Computed values

compound; symmetry; method; remark; result
Sr₂Ga₃Al; Fmmm; DFT-r2SCAN; -; "unscreened plasma energy of free electrons 3.73 eV; least unscreened plasma energy over polarisations 2.65 eV; lowest plasmon 11.65 eV; plasmonic quality −ε1/ε2 at 633 nm 0.23; sunlight absorbed by an opaque piece 52 %; daylight through a 10 nm film 46 %"
HfFe6Ge6; Immm; DFT-r2SCAN; -; "mean Bader basin volume (Hf) 13.9 Å³; mean Bader basin volume (Fe) 11.3 Å³; mean Bader basin volume (Ge) 16.3 Å³"
FeNi₃; I4/mmm; DFT-r2SCAN; -; "unscreened plasma energy of free electrons 6.38 eV; lowest plasmon 11.56 eV; plasmonic quality −ε1/ε2 at 633 nm 0.21; sunlight absorbed by an opaque piece 32 %; daylight through a 10 nm film 14 %; width of hyperbolic range 0.00 eV"
Sc₈CSe₄S₃; R3̄m; DFT-r2SCAN; -; "mean Bader basin volume (Sc) 10.9 Å³; mean Bader basin volume (C) 19.8 Å³; mean Bader basin volume (Se) 28.5 Å³; mean Bader basin volume (S) 24.6 Å³"
Sc₅Sb₄Te; Immm; r2SCAN+rVV10; -; energy of formation -1.19 eV/atom
SrCa₂Cu₂; Cmc2₁; r2SCAN+rVV10; -; resistivity times mean free path along worst axis 25.9 ×10⁻¹⁶ Ω m²
NiRu4Al5; P4/mmm; DFT-r2SCAN; metallic, and in good metals electrons carry most of the heat; "electronic thermal conductivity by Wiedemann Franz at 300 K 66 W/(m K); bulk over shear modulus 1.86; longitudinal sound speed 6.88 km/s; transverse sound speed 3.85 km/s; mean sound speed 4.28 km/s; Debye temperature 542 K; minimum lattice thermal conductivity 1.5 W/(m K)"
Mn₅Rh₆Al; Immm; DFT-r2SCAN; -; "nearest neighbours (Rh–Al) 2.59 Å; nearest neighbours (Mn–Rh) 2.61 Å"
Ca₂VO₃(AsO₄); Cm; DFT-r2SCAN; -; "mean Bader basin volume (Ca) 12.5 Å³; mean Bader basin volume (V) 7.4 Å³; mean Bader basin volume (As) 7.5 Å³; mean Bader basin volume (O) 17.2 Å³"
SmMgTl; P6̄2m; DFT-r2SCAN; -; "colour CIELAB (L*) 82; colour CIELAB (a*) -4; colour CIELAB (b*) 5; colour CIELAB (C*) 6"
CaYMg₂; Fm3̄m; DFT-r2SCAN; -; energy of formation -0.08 eV/atom
Mn2Au5; C2/m; DFT-r2SCAN; -; "colour CIELAB (L*) 82; colour CIELAB (a*) 1; colour CIELAB (b*) 3; colour CIELAB (C*) 3"